Calculated properties

| Compound | Symmetry | Functional | Energy gap at the r²SCAN level with spin–orbit interaction [eV] |
|---|---|---|---|
| BeSnSb2 | #122 | r2SCAN with spin-orbit coupling | 0.06 |
| m-GaTe | - | r2SCAN with spin-orbit coupling | 1.28 |